{"compound": "HCOOH adsorbed on hydroxylated monoclinic HfO2(-111), with 2.3 terminal OH and 2.3 bridging OH per nm²", "system": "coverage 0.76 per nm², intact", "method": "r2SCAN+rVV10", "remark": "at best metastable, as a reacted form is lower in r2SCAN+rVV10", "shortest bond from adsorbate O to surface Hf [Å]": 2.24, "H-bond distance (shortest), adsorbate O-H donor, H···O acceptor [Å]": 1.61, "maximum change in C–O bond length upon adsorption [Å]": -0.051, "maximum change in O–H bond length upon adsorption [Å]": 0.048, "maximum change in C–H bond length upon adsorption [Å]": -0.005}